Computed values

Q: What does PBEsol on r2SCAN geometries give for the embedded four-layer slab with hexagonal stacking on (111) in Au (Fm3̄m) (for the two interfaces together) (remark: not checked against measurements)?
A: The fault energy per unit area is 70.2 mJ/m².

Q: What does LDA on r2SCAN geometries give for the intrinsic stacking fault (ISF) on (111) in ZnSe (F4̄3m) (2% biaxial tensile strain in the plane) (remark: not checked against measurements)?
A: The fault energy per unit area is 29.9 mJ/m².

Q: What does HSE06 on r2SCAN geometries give for the intrinsic stacking fault on (111) in BAs (F-43m) (with 2×10²⁰ free holes per cm³) (remark: not checked against measurements)?
A: The fault energy per unit area is 52.0 mJ/m².

Q: What does HSE06 on r2SCAN geometries give for the antiphase boundary on (110) in AlSb (F-43m) (after sliding sideways from the ideal structure, under 3% tensile strain along the plane's normal, counting the work against that constant stress) (remark: not checked against measurements)?
A: The fault energy per unit area is 412 mJ/m².

Q: What does PBEsol on r2SCAN geometries give for the I_1 stacking fault on (0001) in Cd (P6₃/mmc) (remark: not checked against measurements)?
A: The fault energy per unit area is 33.3 mJ/m².

Task: estimate the r2SCAN meta-GGA result for the antiphase boundary with (110) as its boundary plane in GaP (F4̄3m) (electron-doped to 2×10²⁰ free carriers/cm³, after lateral sliding from ideal registry) (remark: not checked against measurements).
Answer: fault energy per unit area 572 mJ/m²

Task: estimate the PBEsol on r2SCAN geometries result for the IDB* configuration of the (101̄0) inversion domain boundary in GaN (P6₃mc) (ε_zz = +3% (z ∥ plane normal), enthalpy at the corresponding fixed σ_zz) (remark: not checked against measurements).
Answer: fault energy per unit area 268 mJ/m²

Task: estimate the PBEsol on r2SCAN geometries result for the intrinsic stacking fault on (111) in ZnTe (F-43m).
Answer: fault energy per unit area 22.0 mJ/m²